Calculated properties

Calculations on the bond scission of adsorbed CHNH that gives HCN* and H* on cobalt (0001) with rev-vdW-DF2 (remark: this method missed its lab check) yield an activation energy from the adsorbed reactant of 1.14 eV.
With RPBE//rev-vdW-DF2, we obtain for Al(CH<sub>3</sub>CH(CH<sub>2</sub>)CH<sub>3</sub>)F_ads → Al(CH<sub>3</sub>CH(CH<sub>2</sub>)CH<sub>3</sub>)_ads + F_ads on Al<sub>3</sub>Ta(110) (Al termination) (remark: this method puts whole depositions too far uphill) a reaction energy E<sub>rxn</sub>, non-interacting separate adsorbates of 0.58 eV.
With r2SCAN + Boltzmann transport with a constant mean free path, we obtain for the yttrium nickel germanide YNiGe<sub>3</sub> in Cmmm (structure optimized with r2SCAN, axes chosen so that b > c > a) (remark: not checked against measurements) a three-axis average of the transverse orbital MR at a field-mean free path product of 100 T nm of 2.4 %, a three-axis average of the transverse orbital MR at a field-mean free path product of 1000 T nm of 63 %, an orbital Δρ<sub>∥</sub>/ρ<sub>0</sub> averaged over three axes at Bℓ = 100 T·nm of 0.93 % and an orbital Δρ<sub>∥</sub>/ρ<sub>0</sub> averaged over three axes at Bℓ = 1000 T·nm of 17 %.
With HSE06 ΔSCF, we obtain for a Si atom (bonded to 1 Cl at 2.08 Å and 3 Si at 2.35 to 2.40 Å; bonded to the added Cl; 0.7 Å into the Si from the interface) at a Si dangling bond (backed by three Si) with added Cl (charge 0; 0.3 Å into the amorphous HfO2 from the interface) in a stack of HfO2 on Si(001) (remark: atoms' shifts narrowly missed their lab check; one small model of the interface; the frozen core made Si's shifts 12% too large in test molecules) a BE(Si 2p) − mean BE(Si 2p inside defect-free Si) of 0.82 eV.
Calculations on the Zr–N bond-breaking step in wet etching of surface-oxidized zirconium nitride by aqueous HF with H<sub>3</sub>O⁺ (ZrF<sub>3</sub>-NHZr(OH)<sub>3</sub> cluster) (explicit solvation by 3 extra waters, 1 molar etchant in preassociated form, bond from metal to entering group formed first) with r2SCAN-D4/SMD//B3LYP-D4 (remark: this method missed its lab check; includes the metal's uptake of water; the metal may hold too few waters; forms with a further bridge, which can be much lower, were left out) yield a ΔG(separated reactants → reactant complex) at 25 °C of -189.4 kJ/mol, a free energy of the Zr–F bond-forming transition state TS1 relative to the isolated reactants at 25 °C of -162.7 kJ/mol, a Gibbs free energy of the intermediate (bond intact, new non-water ligand on the metal) relative to the separated reactants at 25 °C of -224.7 kJ/mol, a Gibbs energy of the Zr–N cleavage/H-transfer transition state TS2 at 25 °C relative to the reactants at infinite separation of -163.9 kJ/mol and a G<sub>rel</sub> of the product complex (25 °C, reference: infinitely separated reactants) of -264.4 kJ/mol.
With ωB97M-V//ωB97X-D3(BJ), we obtain for gaseous SiMe2(OEt)2 (name: diethoxydimethylsilane) an O 2p character of the orbital vacated on vertical ionization of 59 %, a C 2p character of the orbital vacated on vertical ionization of 24 %, a H 1s character of the orbital vacated on vertical ionization of 12 % and an RMS radius of the orbital vacated by vertical ionization of 2.0 angstrom.
With DFT-HSE06, we obtain for substitutional Co in diamond cubic Si in Fd-3m (lowest-energy structure taken separately for each charge) a Fermi level above E<sub>V</sub> at which the stable charge state changes between 0 and -1, for a hydrostatic volume change of -1.5% of 0.568 eV, a Fermi level above E<sub>V</sub> at which the stable charge state changes between 0 and -1, for a hydrostatic volume change of +1.5% of 0.556 eV, a thermodynamic transition level 0/-1 above the valence band edge for -2% biaxial strain on (001), in the most stable defect orientation of 0.611 eV, a thermodynamic transition level 0/-1 above the valence band edge for +2% biaxial strain on (001), in the most stable defect orientation of 0.322 eV, a thermodynamic transition level (0/-1) relative to the valence band maximum, uniaxial stress along [110] giving -1% strain, energetically preferred orientation of 0.479 eV and a thermodynamic transition level (0/-1) relative to the valence band maximum, uniaxial stress along [110] giving +1% strain, energetically preferred orientation of 0.519 eV.
Calculations on the adsorbed-state dissociation Al(CH<sub>3</sub>CH(CH<sub>2</sub>)CH<sub>3</sub>)F<sub>2</sub>* → AlF<sub>2</sub>* + CH<sub>3</sub>CH(CH<sub>2</sub>)CH<sub>3</sub>* on NiAl(110) terminated by both Al and Ni with rev-vdW-DF2 yield a breaking Al-C bond distance at the TS of 2.91 angstrom, a rigid-slab imaginary frequency at the first-order saddle point, given as a positive number of 89 cm⁻¹, a net adsorbate charge at the transition state from Bader analysis of -0.37 e and an E<sub>ZPE</sub>(TS) − E<sub>ZPE</sub>(IS) of -0.03 eV.
With rev-vdW-DF2, we obtain for CHCHCHCHCCH adsorbed on Si-terminated PtSi(011) (axes b < a < c) (remark: this method missed its lab check) a formation energy w.r.t. CH<sub>4</sub>(g) + H<sub>2</sub>(g) of 6.67 eV.
Calculations on the attack of aqueous HF on Si(GeH<sub>3</sub>)<sub>2</sub>(SiH<sub>3</sub>)–H (molecular model of SiGe) with Si–H bond rupture (3 extra explicit H2O, [etchant] = 1 M, associative pathway) with ωB97M-V/SMD//B3LYP-D4 (remark: this method missed its lab check) yield an overall free-energy barrier ΔG‡ (25 °C, largest climb from the reactants or any earlier minimum) of 89.5 kJ/mol, a common logarithm of the transition-state theory (TST) rate per bond per second in 1 molar etchant at 25 °C of -2.9 and a dilute-limit log k at 25 °C (k = second-order Eyring rate constant per bond in M⁻¹ s⁻¹) of -2.9.
With transition-state theory with Eckart tunneling on ωB97M-V//ωB97X-D3(BJ), we obtain for the gas-phase abstraction Ru(CH2CHCHCH2)(PhEt) + Cl → Ru(cyclo[C(CH2CH2)CHCHCHCHCH])(CH2CHCHCH2) + HCl (PhEt: ethylbenzene) (remark: not checked against measurements; the pair may be trapped as a complex) a log10 of the ratio of reaction rate to collision rate at 100 °C in the high-pressure limit of -1.7, a log10 of the ratio of reaction rate to collision rate at 200 °C in the high-pressure limit of -2.0, a log10 of the ratio of reaction rate to collision rate at 300 °C in the high-pressure limit of -2.2 and a log10 of the ratio of reaction rate to collision rate at 400 °C in the high-pressure limit of -2.3.
With BEEF-vdW on rescaled rev-vdW-DF2 geometries, we obtain for a single Sb-for-Ni substitution 3.8 Å under the terminating Si plane of NiSi<sub>2</sub>(111) (remark: the same calculation in rev-vdW-DF2 missed its lab check on pure metals; metastable, as a structure with a displaced host atom lies lower) an E<sub>sub</sub> (Sb from SbH<sub>3</sub>(g) − 3/2 H<sub>2</sub>(g), Ni to FM bulk Ni) of 3.81 eV.